DFT results

| Crystal | Symmetry | Case | Method | Result |
|---|---|---|---|---|
| Ge3Sn3N8 | Pm | +2% uniaxial strain along [001] | DFT-PBE | longest N–X distance (X = first-shell neighbor) 2.111 Å; strain averaged over the two transverse directions -0.639 % |
| WMoN2 | Pmm2 | - | DFT-PBE | longest N–X distance (X = first-shell neighbor) 2.236 Å |
| Ti$_{5}$HfN$_{6}$ | C2/m | +1.6% [100] uniaxial strain | DFT-PBEsol | longest N–X distance (X = first-shell neighbor) 2.186 Å; strain averaged over the two transverse directions -0.366 % |
| Ti$_{2}$ZrHf$_{3}$N$_{6}$ | P$\bar{1}$ | biaxially strained by -0.8% in the (001) plane | DFT-r2SCAN | longest N–X distance (X = first-shell neighbor) 2.260 Å; perpendicular strain ε$_{⊥}$ along the (001) normal 0.609 % |
| VNbHf$_{2}$N$_{4}$ | C2/m | +1.6% [010] uniaxial strain | DFT-PBEsol | longest N–X distance (X = first-shell neighbor) 2.241 Å; strain averaged over the two transverse directions -0.447 % |
| Ta3VW2N6 | Pmm2 | +3% biaxial strain in the (001) plane | DFT-r2SCAN | longest N–X distance (X = first-shell neighbor) 2.267 Å; perpendicular strain ε$_{⊥}$ along the (001) normal -1.621 % |
| W$_{3}$TaN$_{4}$ | Amm2 | biaxially strained by +1% in the (001) plane | DFT-PBE | longest N–X distance (X = first-shell neighbor) 2.248 Å; perpendicular strain ε$_{⊥}$ along the (001) normal -0.672 % |
| AlGa$_{2}$Sc$_{3}$N$_{6}$ | Cm | P = 16 GPa | DFT-r2SCAN | longest N–X distance (X = first-shell neighbor) 2.138 Å; volume strain ε$_{V}$ -8.534 % |
| Ti$_{2}$CN | Pmmn | - | DFT-r2SCAN | longest N–X distance (X = first-shell neighbor) 2.165 Å |
| ordered Ge$_{0.5}$Si$_{2.5}$N$_{4}$ | Pm | biaxially strained by +1.2% in the (010) plane | DFT-PBEsol | longest N–X distance (X = first-shell neighbor) 1.858 Å; perpendicular strain ε$_{⊥}$ along the (010) normal -0.503 % |
| Cr2MoCN2 | Amm2 | - | DFT-PBEsol | longest N–X distance (X = first-shell neighbor) 2.111 Å |
| ordered Ta$_{0.5}$Nb$_{0.5}$N | Pmm2 | P = 15 GPa | DFT (LDA) | longest N–X distance (X = first-shell neighbor) 2.192 Å; volume strain ε$_{V}$ -3.721 % |
| InSc$_{3}$YN$_{5}$ | Cm | biaxially strained by -1% in the (010) plane | DFT-PBEsol | longest N–X distance (X = first-shell neighbor) 2.400 Å; perpendicular strain ε$_{⊥}$ along the (010) normal 0.530 % |
| ordered Sc$_{0.75}$In$_{0.25}$N | C2/m | biaxially strained by -0.5% in the (001) plane | DFT-PBE | longest N–X distance (X = first-shell neighbor) 2.352 Å; perpendicular strain ε$_{⊥}$ along the (001) normal 0.338 % |
| Nb$_{4}$TaCN$_{4}$ | Amm2 | P = 12 GPa | DFT-r2SCAN | longest N–X distance (X = first-shell neighbor) 2.244 Å; volume strain ε$_{V}$ -3.403 % |
| Hf$_{2}$Ti$_{3}$C$_{2}$N$_{3}$ | Cm | biaxially strained by -4.5% in the (010) plane | DFT-PBEsol | longest N–X distance (X = first-shell neighbor) 2.213 Å; perpendicular strain ε$_{⊥}$ along the (010) normal 2.816 % |
| TaNO | C2/m | +2.25% [010] uniaxial strain | DFT-PBEsol | longest N–X distance (X = first-shell neighbor) 2.187 Å; strain averaged over the two transverse directions -0.646 % |
| Co$_{4}$V$_{4}$N | Imm2 | - | DFT-PBEsol | longest N–X distance (X = first-shell neighbor) 1.933 Å |
| ScBN$_{2}$ | C2/m | biaxially strained by -2.4% in the (001) plane | DFT-PBE | longest N–X distance (X = first-shell neighbor) 1.532 Å; perpendicular strain ε$_{⊥}$ along the (001) normal 2.968 % |
| Nb$_{2}$TaN$_{3}$ | P2$_{1}$/m | -1% [001] uniaxial strain | DFT-r2SCAN | longest N–X distance (X = first-shell neighbor) 2.296 Å; strain averaged over the two transverse directions 0.388 % |
| Zn$_{2}$NBr | Pnma | biaxially strained by +2.4% in the (100) plane | DFT-PBE | longest N–X distance (X = first-shell neighbor) 1.953 Å; perpendicular strain ε$_{⊥}$ along the (100) normal -1.785 % |
| Hf3ZrN4 | C2/m | +1.5% uniaxial strain along [010] | DFT-r2SCAN | longest N–X distance (X = first-shell neighbor) 2.319 Å; strain averaged over the two transverse directions -0.416 % |
| SbGaNP | Pm | +0.75% [001] uniaxial strain | DFT-PBEsol | longest N–X distance (X = first-shell neighbor) 2.310 Å; strain averaged over the two transverse directions -0.214 % |
| ordered In$_{0.5}$Ga$_{0.5}$N | Cm | biaxially strained by -1.5% in the (010) plane | DFT-PBEsol | longest N–X distance (X = first-shell neighbor) 2.176 Å; perpendicular strain ε$_{⊥}$ along the (010) normal 1.256 % |
| MoZr$_{3}$N$_{4}$ | Cmmm | +0.75% [010] uniaxial strain | DFT-PBEsol | longest N–X distance (X = first-shell neighbor) 2.280 Å; strain averaged over the two transverse directions -0.117 % |
| YSc4N5 | Immm | -3% biaxial strain in the (001) plane | DFT-PBE | longest N–X distance (X = first-shell neighbor) 2.366 Å; perpendicular strain ε$_{⊥}$ along the (001) normal 1.537 % |
| ordered Zr$_{0.125}$Ti$_{0.875}$N | P2/m | +2.4% [001] uniaxial strain | DFT-PBEsol | longest N–X distance (X = first-shell neighbor) 2.218 Å; strain averaged over the two transverse directions -0.613 % |
| W$_{3}$CrC$_{2}$N$_{2}$ | Fmm2 | - | DFT-PBEsol | longest N–X distance (X = first-shell neighbor) 2.196 Å |
| SnGe$_{2}$N$_{4}$ | P2$_{1}$/m | biaxially strained by -1% in the (100) plane | DFT-r2SCAN | longest N–X distance (X = first-shell neighbor) 2.048 Å; perpendicular strain ε$_{⊥}$ along the (100) normal 0.958 % |
| Fe3Ga3N4Cl4 | Imm2 | - | DFT-PBEsol | longest N–X distance (X = first-shell neighbor) 2.025 Å |
| Sc$_{2}$YN$_{3}$ | Cmcm | -1.5% [010] uniaxial strain | DFT-PBE | longest N–X distance (X = first-shell neighbor) 2.368 Å; strain averaged over the two transverse directions 0.612 % |
| GeSn2N4 | P21/m | -2% uniaxial strain along [001] | DFT-PBEsol | longest N–X distance (X = first-shell neighbor) 2.056 Å; strain averaged over the two transverse directions 0.683 % |